Compound, Symmetry, Method, Computed band-gap energy [eV]
La2TiO5, Pnma, HSE06, 5.12
stibivanite (VSb2O5), C2/c, HSE06, 3.56